Formula	Functional	Distance to the closest Co atom at the energetically most favorable site [Å]	Perpendicular height over the clean surface's highest atom, in the most favorable site [Å]	Bader charge q in the most favorable site [e]	Adatom spin moment magnitude (Hirshfeld) at the preferred adsorption site [μ_B]	Energy in the hcp hollow less that in the fcc hollow [eV]
Zr adatom on Co(0001)	RPBE	2.38	1.83	1.02	0.80	-0.181